Calculated properties

a-InGaZnO4 cooled at a rate of 270 × 10¹² K/s, O vacancy (charge +1; the missing O was bonded to 2 In and 1 Ga; nearest metals In at 1.1 Å, In at 2.4 Å, Ga at 2.9 Å, Ga at 3.3 Å and Zn at 3.7 Å)
functional: LAK on r²SCAN geometries
remark: not checked against measurements; a learned potential made the glass; the structure isn't a minimum in HSE06; this form is never the stable one in HSE06
RMS field spread σB of the whole In, Ga and H EPR hyperfine pattern about its center of gravity: 328.7 mT
root-mean-square width of the entire electron spin resonance spectrum arising from indium, gallium and hydrogen hyperfine interactions (neglecting the nucleus that broadens it most): 110.3 mT
fractional spin participation ratio in a supercell of approximately 170 atoms: 0.049